CuAu-ordered GaAlAs2 in P-4m2, K on Al's site, an ordered alloy
functional: DD-RSH-CAM
no-phonon line energy for electron trapping by the defect in charge state -1: 0.95 eV
lattice reorganization energy λ (e⁻ capture, initial q = -1): 0.30 eV
⟨ħω⟩ (e⁻ capture, initial q = -1): 16 meV
lower bound on the Huang–Rhys factor S for electron capture in charge state -1: 18.5
classical barrier for electron capture by multiphonon emission at a center of charge -1: 0.36 eV
PL band maximum ħω_max for radiative capture of a CBM electron in charge state -1: 0.65 eV

SiOCN (amorphous, 11 at% H, model formula Si40O40N18C10H14), reaction Si-O + HCl → Si-Cl + H-O of one molecule with one Si-O bond, at one 1.62 Å bond picked for a low transition state, with the attacked Si bonded to 3 O and 1 N, and the leaving O to 2 Si at an angle of 111° to the bond, at the transition state
functional: r2SCAN+rVV10
remark: the glass is a bond-switching model; the attacked bond doesn't fully break
Bader charge on the attacked Si atom: 3.17 e
net Bader charge on the departing O: -1.52 e
Bader charge q of the Cl from the incoming molecule: -0.75 e
Bader charge of the transferred hydrogen: 0.67 e

Sb-substituted rutile GeO2 (P42/mnm) ([Sb] = 2.2×10²¹ cm⁻³, 6.25% of Ge sites), periodic array of neutral dopants, at the undoped r2SCAN lattice, no spin-orbit coupling
functional: HSE06 on r2SCAN geometries
remark: not checked against measurements
energy shift of the top of the valence band on doping, with the cores of the host atoms lined up: -0.106 eV
valence-band-edge spectral weight after doping: 99 %
Sb character at the top of the valence band: 0.0 %
change in CBM energy due to doping, with the host atom cores as reference: -0.366 eV
conduction-band-edge spectral weight after doping: 98 %
Sb share of the CB edge: 8.5 %

2H-WSe2 in P63/mmc, O on Se's site next to a vacancy of W, 2H polytype, at the measured lattice, charge -3, Cs symmetry, local vibrational mode: the 4th highest of 4, mostly of atoms other than the defect's O, in a phonon gap
functional: r²SCAN
remark: its lab check passed, but had no case like this
harmonic wavenumber ν̃: 155 cm-1

fragmentation of surface-bound AlCp(N(CH3)2)2 into Al(N(CH3)2)2 and cyclopentadienyl adsorbates on the aluminum/iridium-terminated (110) facet of IrAl
functional: optB88-vdW//rev-vdW-DF2
remark: the same calculation in rev-vdW-DF2 missed its lab check; an adsorbate's ring lies on the surface, and has nearly left its metal; the barrier may be too low, as DFT didn't follow the whole path
intrinsic activation energy of the surface step, from the adsorbed reactant: 0.44 eV

Si on Hf's site near the interface of monoclinic HfO2(001) on amorphous SiO2, 5.8 Å into the monoclinic HfO2 from interface 1, at a site bonded to 7 O
functional: TASK
remark: one site in one model; shallow levels aren't counted; includes a wider rearrangement of the stack
equilibrium defect charge state for EF at the monoclinic HfO2 VBM: 2 e
stable charge state at EF = E_CBM of monoclinic HfO2: -2 e

Ge(110), with one H on each top Ge atom, etch step (*Ge)(*GeH)2GeCl + H2O(g) → (*Ge)(*GeH)GeCl(OH) + *GeH2 (H2O breaking the Ge-Ge chain bond), 1.36 nm² cell
functional: HSE06-D3(BJ)//r2SCAN+rVV10
remark: not checked against measurements
pre-reaction adsorption energy (negative = favorable): -0.22 eV
ΔE (separated reactants → product): 1.35 eV

Si-N cleavage reaction in the SiN_x wet etch by aqueous H3PO4 (model cluster Si(NH2)2(OH)-NHSiH3), 1 further explicit water, etchant at 1 mol/L, associative path
functional: ωB97M-V/C-PCM//B3LYP-D4
remark: this method missed its lab check; the change with temperature is unreliable; probably overstates the barrier, as another protonated group would leave first; ωB97M-V's Si-N barriers are far below those from measured etch rates
decadic logarithm of the Eyring–Polanyi rate per bond in s⁻¹ at 80 °C with etchant at 1 mol dm⁻³: 8.0
decadic logarithm of the Eyring–Polanyi rate per bond in s⁻¹ at 160 °C with etchant at 1 mol dm⁻³: 7.6

gaseous BF2(NH3), name: amminedifluoroboron
functional: G0W0@ωB97X-D3(BJ)//ωB97X-D3(BJ)
remark: not checked against measurements
BE of occupied level 7 (levels counted from the highest, degeneracies grouped): 16.7 eV
BE of occupied level 8 (levels counted from the highest, degeneracies grouped): 17.0 eV
BE of occupied level 9 (levels counted from the highest, degeneracies grouped): 18.9 eV
BE of occupied level 10 (levels counted from the highest, degeneracies grouped): 19.5 eV
BE of occupied level 11 (levels counted from the highest, degeneracies grouped): 30.7 eV
BE of occupied level 12 (levels counted from the highest, degeneracies grouped): 36.3 eV

C diffusion along the coherent interface of Rh(111) with Ru(0001), matched at 1:1 surface cells, rotated by 0°, Ru strained by -0.6% and -0.6%
functional: RPBE
remark: the same calculation in r2SCAN missed its lab check; an idealized interface
segregation energy relative to the most stable site in bulk Rh (negative = favourable): -0.08 eV

Al substituting for Cu at the Σ5 (210)[001] symmetric tilt grain boundary in fcc Cu, one Al atom per 0.14 nm² of boundary, pulled along its normal at 0 K with the lateral lattice held, 30-site bicrystal 3.6 Å across at its narrowest with boundaries 12 Å apart, strain counted from the clean bicrystal's length
functional: r²SCAN
distance between the Al-Cu neighbours that the load stretches most (at the highest stress): 3.56 Å
radius of the largest void, to the nearest nucleus, at the highest stress: 2.3 Å
largest shear offset between neighbouring atoms at the highest stress: 0.2 Å

amorphous SiO2 with 2.1 OSiMe3 and 2.1 OH per nm², etch step (*O)3Si(OH) + HF(g) + NH3(g) → (*O)2SiF(OH) + *OH + NH3(g) (HF breaking the Si-O back bond, with NH3 as the proton's relay), at the Si that starts bonded to O at 1.60, O at 1.61, O at 1.62 and O at 1.65 Å, whose 1.61 Å bond breaks, 1.45 nm² cell
functional: transition-state theory on HSE06-D3(BJ)//r2SCAN+rVV10 with a ωB97M-V cluster correction
remark: r2SCAN+rVV10 missed its lab check on barriers; a lower path may exist; a proton is already shared or passed in the adsorbed state; one patch of a glass that a learned potential made; one site of one small amorphous model; the products lie above the transition state
log base 10 of the per-second reaction rate constant of the adsorbed species at 25 °C: -13.0
log base 10 of the per-second reaction rate constant of the adsorbed species at 250 °C: -1.6
log base 10 of the per-second reaction rate constant of the adsorbed species at 600 °C: 4.5

splitting of adsorbed CH2N into adsorbed HCN and one hydrogen adatom on Si-terminated Mo3Si(110) with silicon predeposited at an areal density of 17.7 atoms/nm², 1.35 nm² cell
functional: harmonic transition-state theory on r2SCAN+rVV10//rev-vdW-DF2
remark: the same calculation in rev-vdW-DF2 missed its lab check on clean surfaces' barriers; the surface itself rearranges; the layer rearranges into a higher form than its reference, and a lower one may exist; the search may have missed a lower arrangement of the layer
log10(kf/s⁻¹) at 200 °C: -0.1
log10(kf/s⁻¹) at 300 °C: 2.3
log10(kf/s⁻¹) at 400 °C: 4.0

gaseous SbH(NEtMe)2, name: bis(ethylmethylamido)hydridoantimony
functional: ωB97M-V without VV10//ωB97X-D3(BJ)
remark: not checked against measurements
mean static electronic polarizability volume α′: 20.1 Å^3

Ti2AlN in P63/mmc, Pt migration by the vacancy mechanism, on Al's site, paired with a vacancy of Al
functional: RPBE on r2SCAN geometries
remark: not checked against measurements
solute–vacancy binding energy (positive = attractive): 0.03 eV

As vacancy in the interfacial region of pseudomorphic Al0.25Ga0.75As on GaAs(001), 0.7 Å into the GaAs from interface 1, at a site bonded to 4 Ga
functional: HISS
remark: one site in one model; the same calculation in HSE06 missed its lab check
ε(+3/+1) − E_VBM, GaAs: 0.16 eV
ε(+1/-1) − E_VBM, GaAs: 0.96 eV

4H-silicon carbide in P6_3mc, P–Ti defect pair (P_Si–Ti_Si), 4H polytype, charge 0, spin 1/2, on the quasi-cubic site of Si and the quasi-cubic site of Si, about C1 symmetry, nucleus: Si with 4 C at 1.84 to 1.91 Å, 3.02 Å from the atom with the most spin
functional: HSE06
remark: the isotropic part lacks core polarization
²⁹Si Fermi contact term: -35.5 MHz
²⁹Si anisotropic HFCC A_aniso (A∥ = A_iso + 2A_aniso): -0.94 MHz

gaseous TaCl4(NMe2), name: tetrachloro(dimethylamido)tantalum
functional: binary-encounter-Bethe (BEB) theory on G0W0 levels//ωB97X-D3(BJ)
remark: not checked against measurements
σ_ion (total, electron impact, 12 eV): 0.653 Å²
σ_ion (total, electron impact, 15 eV): 3.90 Å²
σ_ion (total, electron impact, 20 eV): 10.3 Å²
σ_ion (total, electron impact, 30 eV): 18.8 Å²
σ_ion (total, electron impact, 50 eV): 25.4 Å²
σ_ion (total, electron impact, 70 eV): 26.5 Å²

gas-phase ligand exchange CoCl2 + SiH3N(CH3)2 → Co(N(CH3)2)Cl + SiH3Cl
functional: CCSD(T)//ωB97X-D3(BJ)
remark: not checked against measurements
heat of reaction ΔH at 298 K: 40.6 kJ mol⁻¹

pristine (001) facet of m-HfO2, surface O atom (bonded to 2 Hf, and to In of the adsorbate; level with the adsorbate-free surface's top heavy atom) beside intact adsorbed InMe3, coverage 0.95 per nm²
functional: r2SCAN+rVV10
remark: the surface is metastable, as it has a lower form
minimum O–Hf bond length: 2.02 Å
maximum bond distance r_max(O–Hf): 2.17 Å
distance from surface O to the bonded In atom of the adsorbate: 2.14 Å

a 5-atom Cu cluster on TiN(111), with a full layer of F in the places of the next N, lowest form found, unreacted with the surface
functional: RPBE
remark: the same calculation in r2SCAN+rVV10 missed its lab check; the intact adatom is only metastable; the program warned about an electronic state; an idealized termination; the flat form isn't level
energy gain per atom on clustering of isolated adatoms (positive if clustering is favourable): 1.52 eV
energy to remove one atom from the cluster as an isolated adatom: 1.96 eV

H-free amorphous silicon oxycarbide with 9 at.% C (Si42C10O64 model), reaction Si-O + HBr → Si-Br + H-O of one molecule with one Si-O bond, at one 1.67 Å bond picked for a low product, with the attacked Si bonded to 4 O, and the leaving O to 2 Si at an angle of 133° to the bond
functional: PBE0-D3(BJ) on r2SCAN+rVV10 geometries
remark: barely checked against measurements; the glass is a bond-switching model; probably about 0.2 eV too low, to judge by coupled cluster on molecules
transition-state energy relative to the gas-phase molecule and pristine glass: 0.24 eV
activation energy Ea from the lowest-energy pre-reaction state at the bond: 0.80 eV

OH on (CH3)3CN-precovered Mo(321) (3.0 (CH3)3CN/nm²), 1.67 nm² cell
functional: r2SCAN+rVV10//rev-vdW-DF2
remark: the same calculation in rev-vdW-DF2 missed its lab check on clean surfaces; the layer has a lower arrangement that the search missed; the search may have missed a lower arrangement of the layer
reaction energy of formation from gaseous H2O and gaseous H2: -1.84 eV

anatase TiO2/ZrO2 (001) superlattice, 5 and 1 cation planes in turn, stress-free, space group C2221, the ideal anatase cell's axes a ≤ b
functional: LDA
remark: not checked against measurements
cell parameter a: 3.775 Å
cell length b: 3.775 Å
c-axis lattice constant: 9.668 Å
cell volume divided by the number of formula units: 34.45 Å^3

non-crystalline Ga-Zn oxide of metal composition Ga:Zn = 2:1, Ga atom (bonded to 4 O; 3.57 Å from the defect) at an O vacancy holding one H (charge +1; as H on metal; the missing O was bonded to 2 Ga and 1 Zn; nearest metals Ga at 1.7 Å, Zn at 1.8 Å, Ga at 3.0 Å, Zn at 3.3 Å and Ga at 3.5 Å)
functional: HSE06 on r2SCAN geometries
remark: such values missed their lab check; a learned potential made the glass
C_Q(⁷¹Ga): -7.1 MHz

hexagonal La2O3 in P-3m1, Zr on La's site, charge 0, spin 1/2, about Cs symmetry, nucleus: Zr with 5 O at 2.06 to 2.17 Å, part of the defect and with the most spin
functional: HSE06
remark: hardly checked against measurements for such a metal; this charge is never the stable one; much of the isotropic part may be the PAW potential's error; the isotropic part is numerically unsure by about 3 MHz; the orbital term is left out, and may be large; the isotropic part lacks core polarization
zirconium-91 principal hyperfine coupling (smallest in magnitude): -38.7 MHz
zirconium-91 principal hyperfine coupling (intermediate in magnitude): -40.4 MHz
largest-magnitude principal value of the ⁹¹Zr hyperfine tensor: -60.4 MHz

hexagonal boron nitride, C–C defect pair (C_B–C_B), at the measured lattice, charge +1, spin 1/2, about C2v symmetry, nucleus: N with 1 C at 1.39 Å and 2 B at 1.47 to 1.48 Å, 1.39 Å from the atom with the most spin, mean of 2 alike
functional: DD-PBE0 on HSE06 geometries
¹⁴N isotropic hyperfine coupling constant: -3.44 MHz
¹⁴N dipolar HFCC A_dip (A∥ = A_iso + 2A_dip): 1.83 MHz
quadrupolar coupling constant CQ for nitrogen-14: 2.68 MHz
Voronoi atomic spin population ρ: 0.031 electrons

MgO in Fm-3m, Zn on Mg's site, charge +1, spin 1/2, about D2h symmetry
functional: r2SCAN on HSE06 geometries
total spin-up minus spin-down population of the Mg atoms: -0.01 electrons
total spin-up minus spin-down population of the O atoms: 0.89 electrons
total spin-up minus spin-down population of the Zn atoms: 0.12 electrons

α-aluminium oxide, substitutional La on the Al site (La_Al), in its lowest form at each charge
functional: DD-r2SCAN
remark: not checked against measurements
(+2/+1) level relative to the valence band maximum: 1.32 eV
pressure coefficient of ε(+2/+1) − EV: -12 meV/GPa
pressure dependence of the (+2/+1) level depth below EC, d(EC − ET)/dP: 62 meV/GPa

non-crystalline Ga-Zn oxide of metal composition Ga:Zn = 5:1, Zn atom (neighbours O at 1.89, 2.09 and 2.11 Å; H at 1.67 Å; nearest metal Ga at 2.70 Å; 1.67 Å from the defect) at an O vacancy holding one H (charge -1; as H on metal; the missing O was bonded to 2 Ga and 1 Zn; nearest metals Ga at 1.4 Å, Ga at 1.8 Å, Zn at 2.8 Å, Ga at 3.2 Å and Ga at 3.3 Å)
functional: HSE06 ΔSCF on r2SCAN geometries
remark: not checked against measurements; a learned potential made the glass; metals trap two of the electrons; without the cell's charged background, about 0.2 eV higher per unit of positive charge
Zn 2p XPS binding energy shift vs. the mean over Zn atoms in the defect-free film: 0.18 eV

the reaction Si2Cl6* → 2 SiCl3* on Si-terminated CoSi2(111) precovered with 16.1 Si per nm², 1.12 nm² cell
functional: harmonic transition-state theory on RPBE//rev-vdW-DF2
remark: a lower path, on which other bonds change too, may exist; only an estimate, as no saddle converged; may be too fast, as any rise to the separated fragments isn't counted
log10 of the reactive sticking coefficient at 300 °C: -23.9

amorphous In-Ga-Zn oxide (In:Ga:Zn = 3:1:1), Ga atom (bonded to 4 O; 2.55 Å from the defect) at interstitial H (charge -1; as a hydroxyl; nearest metals Ga at 2.5 Å, In at 2.6 Å, In at 2.6 Å, Ga at 2.6 Å and In at 3.1 Å)
functional: r²SCAN
remark: such values missed their lab check; a learned potential made the glass; metals trap two of the electrons, and in HSE06 such forms are almost never as stable as charge +1; the sign means little, as η is near 1
C_Q(⁷¹Ga): -13.9 MHz
EFG asymmetry parameter η: 0.99